Formula; Symmetry; System; Method; Remark; Result
PtRhRu₂; P2/m; -; MS-PBEl; doubtful: the average over energy may be far from the value at the Fermi level itself, and can even change the other way; density of states within about 0.2 eV of the Fermi level 1.157 states/eV per atom
Pd3In2; P-3m1; -; r²SCAN; -; resistivity times mean free path, ρλ (along c) 11.69 10⁻¹⁶ Ω m²
ordered La₃As₀.₅P₁.₅; Cm; -; r²SCAN; -; volume 32.8 Å³/atom
ordered In₀.₂₅Al₀.₇₅N; Amm2; +1.5% biaxial strain in the (001) plane; r²SCAN; -; "lattice constant a 3.240 Å; lattice constant b 6.517 Å; lattice constant c 8.918 Å; density 4.441 g/cm³; mean distance to the nearest neighbour 1.925 Å; shortest distance from N to its first shell of neighbours 1.861 Å"
HfZnN₂; P3m1; -; PBEsol; -; volume 11.8 Å³/atom
Nb₂LuYO₈; Cm; -; MACE-MPA-0 (machine-learned potential); without LO-TO splitting; highest zone-center phonon frequency 836 cm-1
GaCuMg₄; I422; +1.5% biaxial strain in the (100) plane; HSE03; -; "density of states within about 0.2 eV of the Fermi level 0.327 states/eV per atom; mean in-plane stress, positive in tension 0.554 GPa"
ordered WSi₀.₇₅Ge₁.₂₅; Imm2; -; r²SCAN; -; density of states within about 0.4 eV of the Fermi level 0.172 states/eV per atom
NiPtW; I4mm; -; WC; -; volume 13.7 Å³/atom
Mg₂Sr₂SeS₃; Pmm2; -; PET-OMat-S (machine-learned potential); -; elastic Debye temperature 311.4 K
Cs₂RbAs; Fm3̄m; -; SevenNet-l3i5 (machine-learned potential); -; formation energy -0.18 eV/atom
GaAlIn₂As₂Sb₂; Pm; -; HSE06; -; bulk modulus 56 GPa